H/Ge(100)-(2×1) with H-Ge-Ge-H dimers, etch step (*Ge)2(*GeH)GeH + HF(g) + H2O(g) → (*Ge)(*GeH)GeHF + *GeH + H2O(g) (HF breaking the Ge-Ge back bond, with H2O as the proton's relay), in-plane cell area of 1.28 nm²; r2SCAN+rVV10; lower bound on the magnitude of the TS imaginary frequency 460 1/cm